With DFT-PBEsol, we obtain for diffusion of the pair of substitutional S and a vacancy on Si sites along the coincidence interface of C54 TiSi2(001) with Si-terminated 3C-SiC(111) (coincidence cell of 3:7 surface cells, in-plane misorientation 10.7°, SiC slab strained by 1.6% and 1%, a axis shortest and c axis longest) (remark: the same calculation in r2SCAN missed its lab check; an idealized interface) an E_segr vs the same defect in bulk TiSi2 (<0 = bound) of -2.35 eV.
With RPBE, we obtain for diffusion of the pair of substitutional S and a vacancy on Si sites along the (131) twin boundary in C54 TiSi2 (axis convention a < b < c (shortest to longest)) (remark: not checked against measurements) an E_segr vs the same defect in bulk TiSi2 (<0 = bound) of -1.33 eV.